bare Si(100) in the p(2×2) buckled-dimer reconstruction, I atom (bonded to Ti, and to Si of the surface; one of 3 alike) of intact adsorbed TiI4, coverage 0.85 per nm² by r2SCAN+rVV10 (remark: at best metastable, as a reacted form is lower) -> internuclear distance of the iodine-titanium bond 2.95 Å, I–Si bond length to the surface 2.61 Å, z − z(top heavy atom of the adsorbate-free surface) 2.0 Å